Computed values

Calculations on InSeO3F (space group P2_1/m) with HSE06+BSE yield a binding energy of the lowest zero-momentum exciton of 0.723 eV, an energy of the lowest optically active exciton of 4.358 eV and a refractive index at 589 nm including excitonic effects of 1.904.
Calculations on BeZnSnSiAs4 (space group I-4) with HSE06 hybrid DFT yield a calculated minimum direct energy gap of 1.784 eV.
With BEEF-vdW, we obtain for ZnIrFe2 (space group P4/mmm) a formation energy from the elements of -0.06 eV atom⁻¹.
With r²SCAN+D3(BJ)-ATM, we obtain for ZnAl2SeS3 (space group Cm) (remark: doubtful: it includes the strain energy of another functional's geometry) a formation energy from the elements of -1.18 eV atom⁻¹.
With HSE06 hybrid DFT, we obtain for YNi3Cu2 (space group P6/mmm) a mean density of states in a window of roughly ±0.2 eV centred on EF of 0.409 states/eV per atom, a Hill-averaged shear modulus GH of 61.35 GPa, a Young's modulus (Voigt–Reuss–Hill average) of 160.0 GPa, an elastic constant C11 of 211.6 GPa, an elastic constant C12 of 97.97 GPa and an elastic constant C13 of 88.08 GPa.
With MACE-MPA-0 (machine-learned potential), we obtain for GaAlP2 (space group P-4m2) (+4.5% shear strain between [100] and [001]) a strain energy per atom of 7.431 meV per atom and a shearing stress (τ) of 2.530 GPa.
With HSE03, we obtain for YGa (space group Cmcm) a min. optical phonon freq. at Γ (imag. as negative) of 96.95 cm^-1.
Calculations on Ag4TeSe (space group P4mm) with DFT-LDA yield a volume per atom of 22.8 A^3/atom.